Simulation summary

When Ti2PdN in R-3m is calculated with PET-OMat-S (machine-learned potential), the heat of formation is -1.2 eV per atom.

When TaRuN in P4/nmm is calculated with PET-OMAD-S (machine-learned potential), the heat of formation is -0.7 eV per atom.

When NaAgLiRhH6 in F-43m is calculated with vdW-DF3-opt1, the heat of formation is -0.2 eV per atom.

When GeSb2Te4 in R3m is calculated with optB88-vdW, the heat of formation is -0.1 eV per atom. As measured, GeSb2Te4 (phase not stated) has a formation enthalpy of -92 kJ/mol, or -0.136 eV/atom.